- In2NP (Cm): DFT (PBEsol) ΔHf -0.02 eV/atom
- lanthanum gold sulfide LaAuS2 (No. 7): MS2 (remark: doubtful: it includes the strain energy of another functional's geometry) ΔHf -1.37 eV/atom
- In3GaAs3Sb (P4/mmm): HSE06 hybrid DFT (remark: doubtful: it includes the strain energy of another functional's geometry) ΔHf 0.00 eV/atom
- hafnium molybdenum silicide HfMoSi (No. 189): r2SCAN+rVV10 (remark: doubtful: it includes the strain energy of another functional's geometry) ΔHf -0.67 eV/atom
- intermetallic Nb6WPd (No. 139): HSE06 hybrid DFT ΔHf -0.08 eV/atom
- strontium indium silicide Sr2In6Si (No. 164): DFT-LDA ΔHf -0.34 eV/atom
- calcium magnesium palladium silicide CaMgPd2Si2 (No. 164): PET-OMAD-S (machine-learned potential) ΔHf -0.72 eV/atom
- Hf3NbCN2 (No. 44): DFT (PBEsol) ΔHf -1.25 eV/atom
- magnesium chromium nickel oxide Mg5CrNi2O8 (No. 123): DFT-LDA (remark: doubtful: it includes the strain energy of another functional's geometry) ΔHf -2.03 eV/atom
- barium strontium iron oxide BaSr2FeO5 (No. 71), spin-polarized, FM: SCAN+rVV10 (remark: doubtful: it includes the strain energy of another functional's geometry) ΔHf -2.66 eV/atom
- hafnium zirconium vanadium telluride HfZrVTe6 (No. 8): r2SCAN+rVV10 ΔHf -0.81 eV/atom
- vanadium indium nitride V3InN (No. 63): MACE-MPA-0 (machine-learned potential) ΔHf -0.49 eV/atom
- CrHgTe4 (P2/m): DFT (PBEsol) ΔHf -0.05 eV/atom
- Li2Lu2Pd2SiGe (R3m): HSE06 hybrid DFT ΔHf -0.82 eV/atom
- RbKNaAs (P63mc): HSE06 hybrid DFT ΔHf -0.40 eV/atom
- intermetallic Cr2Al (No. 140): WC ΔHf 0.30 eV/atom [experiment: Cr2Al (C11, I4/mmm): formation enthalpy -32.7 kJ/mol]
- zirconium manganese aluminum silicide Zr3MnAl3Si2 (No. 189): r2SCAN+rVV10 ΔHf -0.62 eV/atom
- GaAlAsSb (No. 10): r2SCAN meta-GGA ΔHf -0.15 eV/atom
- Ag3AsS4 (Pmn21): TPSS (remark: doubtful: it includes the strain energy of another functional's geometry) ΔHf -0.01 eV/atom
- intermetallic Ni2Ag3 (No. 139): DFT-LDA (remark: doubtful: it includes the strain energy of another functional's geometry) ΔHf 0.16 eV/atom
- intermetallic Hf2Zr4MnSn2 (No. 38): WC (remark: doubtful: it includes the strain energy of another functional's geometry) ΔHf -0.36 eV/atom
- Cu2SiSeS2 (No. 9): DFT-LDA ΔHf -0.43 eV/atom
- intermetallic Au8Zn2Al (No. 12): DFT-LDA (remark: doubtful: it includes the strain energy of another functional's geometry) ΔHf -0.20 eV/atom
- ZnSc3AsTe4 (No. 1): DFT (PBEsol) ΔHf -0.72 eV/atom
- intermetallic ZrNi2In5 (No. 139): PET-OMat-S (machine-learned potential) ΔHf -0.17 eV/atom
- intermetallic Ni4Au3 (No. 139): PET-OMat-S (machine-learned potential) ΔHf 0.08 eV/atom
- ordered Ba0.75Ca0.25Se (No. 123): DFT-LDA ΔHf -2.01 eV/atom
- intermetallic YMn2Co2 (No. 139): r2SCAN meta-GGA (remark: not the ground state; doubtful: it includes the strain energy of another functional's geometry) ΔHf 0.10 eV/atom
- indium scandium gallium nitride In2Sc3GaN6 (No. 6): MACE-MPA-0+D3(BJ) (machine-learned potential) ΔHf -1.01 eV/atom
- intermetallic TiMnCoGa (No. 216): MACE-MPA-0 (machine-learned potential) ΔHf -0.38 eV/atom
- cesium sodium arsenide CsNa2As (No. 225): DFT-LDA ΔHf -0.42 eV/atom
- magnesium nickel chloride MgNi2Cl6 (No. 12): r2SCAN meta-GGA (remark: doubtful: it includes the strain energy of another functional's geometry) ΔHf -1.44 eV/atom